compound	space group	case	theory	remark	length of each of the 3 shortest Ir–Si contacts, counting neighbors of Ir and of its unrelaxed position [Å]	Ir–Si bond-stretching force constant k (3 closest Si among the neighbours of Ir and of its original site) [eV/Å²]	distance r(Ir–Si) to the 4th nearest Si (counting atoms neighbouring Ir or its site before relaxation) [Å]	Ir–Si stretching force constant for the 4th nearest Si among the neighbors of Ir and of its initial site [eV/Å²]
4H-SiC	P6_3mc	Ir substitutional on C (IrC), 4H polytype, quasi-cubic (k) C site, charge -1, Ir relaxed off the site	DFT-PBEsol	from a small supercell, whose images affect the defect strongly	2.23	14.8	2.26	14.8